diamond-cubic germanium in Fd-3m, S_Ge-B_Ge, total spin moment of 0 μB in the +1 charge state and 1 μB in the 0 charge state / DFT-HSE06 / configuration-coordinate difference ΔQ between the q = +1 and q = 0 equilibrium geometries: 3.51 amu^½ Å / maximum displacement of any atom between the q = +1 and q = 0 geometries: 0.25 angstrom
wurtzite ZnO in P63mc, Ga on Zn's site next to a vacancy of O, net spin 0 μB at charge +3 and 1 μB at charge +2, in a metastable form at charge +2 / DFT-HSE06 (remark: one charge is never the lowest (negative U); the pair isn't bound at some charges) / configuration-coordinate difference ΔQ between the q = +3 and q = +2 equilibrium geometries: 5.95 amu^½ Å / maximum displacement of any atom between the q = +3 and q = +2 geometries: 0.40 angstrom
4H-silicon carbide, H_i-S_C, C(k) site, total magnetization 0 μ_B (q = +3) and 1 μ_B (q = +2) / HISS (remark: it has rearranged away from the named sites; one charge is never the lowest (negative U); the pair isn't bound at some charges) / configuration-coordinate difference ΔQ between the q = +3 and q = +2 equilibrium geometries: 1.76 amu^½ Å / maximum displacement of any atom between the q = +3 and q = +2 geometries: 1.04 angstrom
interstitial O near the interface of orthorhombic Hf0.5Zr0.5O2(100) on amorphous SiO2, 3.0 Å into the orthorhombic Hf0.5Zr0.5O2 from interface 2, bonded to 1 Hf + 2 Zr at charge +1, bonded to 1 Hf + 2 Zr at charge -2 / DFT-HSE06 (remark: one site in one model; includes a wider rearrangement of the stack; the defect moves or rebonds away from this site; its depth differs with its charge; this method missed its lab check; includes rebonding) / configuration-coordinate difference ΔQ between the +1 and 0 charge states: 14.2 amu^½ Å
sinoite (disilicon dinitride oxide), O_N center, M_tot = 0 μ_B at q = -1, M_tot = 1 μ_B at q = -2, metastable state at q = -2 / DFT-HSE06 (remark: one charge is never the lowest (negative U); one charge would lose its carrier to a band) / configuration-coordinate difference ΔQ between the q = -1 and q = -2 equilibrium geometries: 3.88 amu^½ Å / maximum displacement of any atom between the q = -1 and q = -2 geometries: 0.44 angstrom
wurtzite gallium nitride in P63mc, V_Ga-Si_Ga, total spin moment of 1 μB in the -1 charge state and 0 μB in the -2 charge state / DFT-HSE06 / configuration-coordinate difference ΔQ between the q = -1 and q = -2 equilibrium geometries: 1.68 amu^½ Å / maximum displacement of any atom between the q = -1 and q = -2 geometries: 0.10 angstrom
vacant Si site near the interface of SiO2 on 4H-SiC(1-100), in 4H-SiC, 1.9 Å from interface 1, site coordinated by 4 C / DFT-HSE06 (remark: one site in one model; the defect moves or rebonds away from this site; a broken-symmetry spin state; this method missed its lab check; includes rebonding) / configuration-coordinate difference ΔQ between the 0 and -2 charge states: 10.2 amu^½ Å
HZO (HfZrO4) in Pc, H_i-Al_Zr, M_tot = 1 μ_B at q = -1, M_tot = 0 μ_B at q = -2, metastable state at q = -2 / DFT-r2SCAN (remark: one charge is never the lowest (negative U); one charge would lose its carrier to a band) / configuration-coordinate difference ΔQ between the q = -1 and q = -2 equilibrium geometries: 2.21 amu^½ Å / maximum displacement of any atom between the q = -1 and q = -2 geometries: 0.13 angstrom
near-interface H interstitial at coherently strained Al0.25Ga0.75As on GaAs(001), GaAs side of interface 2 at 7.0 Å, 1 As + 1 Ga bonded (q = +1) and 1 Ga bonded (q = -1) / DFT-HSE06 (remark: one site in one model; its depth differs with its charge; this method missed its lab check; includes rebonding) / configuration-coordinate difference ΔQ between the +1 and -1 charge states: 10.7 amu^½ Å
hydrogen at an interstitial site near the junction of monoclinic-phase ZrO2(001) and amorphous SiO2, site in a-SiO2 at 0.4 Å from interface no. 1, bound to 1 O in the +1 state and to 2 Zr in the -1 state / DFT-HSE06 (remark: one site in one model; its depth differs with its charge; this method missed its lab check; includes rebonding) / configuration-coordinate difference ΔQ between the +1 and -1 charge states: 6.3 amu^½ Å
rutile (titanium dioxide), Os_Ti center, total spin moment of 1 μB in the -1 charge state and 0 μB in the -2 charge state / HISS (remark: the spin is unsure; depends on the cell's size) / configuration-coordinate difference ΔQ between the q = -1 and q = -2 equilibrium geometries: 2.25 amu^½ Å / maximum displacement of any atom between the q = -1 and q = -2 geometries: 0.13 angstrom
α-quartz silica, Li_i-N_O, total spin moment of 1 μB in the +1 charge state and 0 μB in the 0 charge state / HISS / configuration-coordinate difference ΔQ between the q = +1 and q = 0 equilibrium geometries: 1.90 amu^½ Å / maximum displacement of any atom between the q = +1 and q = 0 geometries: 0.22 angstrom